TiNbSn₄ (I4/mcm) | r²SCAN | closest Ti–Nb contact distance: 2.83 Å | closest Nb–Sn contact distance: 2.93 Å
La₂Cu₃Zn₆ (P6̄2m) | r²SCAN | closest Cu–Zn contact distance: 2.50 Å | closest La–Cu contact distance: 3.12 Å
TlEuMnS₃ (P2₁/m) | r²SCAN | closest Mn–S contact distance: 2.37 Å | closest Eu–S contact distance: 2.87 Å | closest Tl–S contact distance: 3.23 Å
CaBiO₃ (Pnma) | r²SCAN | closest Bi–O contact distance: 2.07 Å | closest Ca–O contact distance: 2.29 Å